First-principles data

Within DFT-PBEsol, La4PdSeSO [P-1, no. 2] is found to have a density ρ of 6.906 g/cm³, an average nearest-neighbor distance ⟨d_NN⟩ of 2.771 Å, a lattice parameter a of 8.028 Å, a b lattice parameter of 8.120 Å, a cell parameter along the c axis of 8.140 Å and an average distance between S and its 6 nearest neighbours of 2.835 Å.

Within DFT-r2SCAN, FrRbK2BrCl3 [Pm, no. 6] is found to have a density ρ of 3.205 g/cm³, an average nearest-neighbor distance ⟨d_NN⟩ of 3.235 Å, a lattice parameter a of 8.166 Å, a b lattice parameter of 4.677 Å, a cell parameter along the c axis of 8.244 Å and a lattice parameter β (conventional cell) of 109.5 °.

AlGaSn2Te2 [P2/m, no. 10] was studied in rVV10, where its density ρ equals 4.830 g/cm³, its average nearest-neighbor distance ⟨d_NN⟩ equals 2.706 Å, its lattice parameter a equals 7.592 Å, its b lattice parameter equals 4.376 Å, its cell parameter along the c axis equals 12.46 Å and its lattice parameter β (conventional cell) equals 101.7 °.

TaIrCu2Ni2 [Imm2, no. 44] was studied in DFT-r2SCAN, where its density ρ equals 13.98 g/cm³, its average nearest-neighbor distance ⟨d_NN⟩ equals 2.466 Å, its lattice parameter a equals 4.685 Å, its b lattice parameter equals 4.720 Å, its cell parameter along the c axis equals 6.637 Å and its average distance between Cu and its 6 nearest neighbours equals 2.347 Å.